## Sr2MgRhO6(100) surface (#87), thickness t = 11.0 Å
r2SCAN meta-GGA results
remark: not the ground state
vacuum work function: 5.21 eV

## ordered AuBr0.5I0.5 (#101), 2D sheet, layer number N = 1
DFT-LDA results
remark: doubtful
ionization potential: 4.98 eV

## SrRuP2O8 (C2/m), Si substituting for P, 1 in 6
r2SCAN+D3(BJ)-ATM results
calculated maximum bandgap in the neighbourhood of the Fermi energy: 0.853 eV
calculated electronic gap between occupied and empty levels: 0.000 eV

## Sr2CaIr (#62), V_Ir^0 center, 32-atom simulation cell, with respect to the elemental phases
DFT (PBEsol) results
formation enthalpy: 0.80 eV

## ZnIn2GeO6 (R3), Cd substituting for In (site 1 of 2), 1 in 8
r2SCAN+D3(BJ)-ATM results
calculated maximum bandgap in the neighbourhood of the Fermi energy: 1.957 eV
calculated electronic gap between occupied and empty levels: 0.000 eV

## inverse Heusler Fe2CoSi(110) surface (#216), thickness t = 7.8 Å
r2SCAN meta-GGA results
vacuum work function: 4.78 eV

## Fe2Pt3 (Fdd2), (100) surface, 4.6 Å film
DFT (PBEsol) results
vacuum work function: 5.37 eV

## Ti2NiAu(110) surface (#99), thickness t = 8.9 Å
DFT (PBEsol) results
vacuum work function: 4.48 eV

## HfIr5Al4 (#123)
HSE06 hybrid DFT results
remark: doubtful: it includes the strain energy of another functional's geometry
formation energy: -1.17 eV/atom

## Ga6AlP6As (R3m), neutral Ga vacancy (site 4 of 6), 42-atom cell
vdW-DF2 results
calculated electronic gap between occupied and empty levels: 0.000 eV

## diindium pentatelluride (In2Te5) (#12)
PET-MAD-S 1.6+D3(BJ) (machine-learned potential) results
formation energy: -0.32 eV/atom
experiment: In2Te5 (phase not stated): formation enthalpy = -175.3 kJ/mol, or -0.2596 eV/atom (298.15 K)

## Ta3Mo (I4/mmm), neutral Ta vacancy (site 3 of 3), 32-atom cell
DFT-LDA results
average DOS within approximately ±0.4 eV of the Fermi level: 1.073 states/eV per atom

## CaAu10Cu2 (P-1), neutral N interstitial, 26-atom cell
HSEsol results
average DOS within approximately ±0.4 eV of the Fermi level: 0.242 states/eV per atom

## YAg5Al7 (C2), Ge substituting for Al (next to 6 Ag, 7 Al and 1 Y), 1 in 14
r2SCAN meta-GGA results
cell length a: 10.81 Å
unit-cell parameter b: 8.902 Å
cell parameter along the c axis: 5.508 Å
average distance from the dopant site to its 14 nearest neighbors: 3.086 Å
lattice volume change on a per-atom basis: 0.485 %

## RbLiSnF6(11-20) surface (#149), thickness t = 10.8 Å
HSE12 results
remark: doubtful: it includes the strain energy of another functional's geometry
surface energy σ: 0.69 J/m²

## TiSn3S3Se5 (#6)
r2SCAN-L results
remark: doubtful
harmonic mean of the directional hole effective masses: 0.511 m₀